When the P impurity occupying Si site 2 in the amorphous Ti<sub>0.50</sub>Si<sub>0.50</sub> contact film on Si (sample 8, neighbouring atoms: 2 Ti and 4 Si) is calculated with r²SCAN, the dopant-induced volume change is -2.68 Å3, the residual ΔE after dopant removal is 0.0014 eV and the residual volume change after dopant removal (absolute value) is 0.061 Å3.